DFT results

Compound  Space group  Theory  Remark  Heat of formation [eV/atom]
Cd3Zn2S2Te3  Imm2  LDA  doubtful: it includes the strain energy of another functional's geometry  -0.49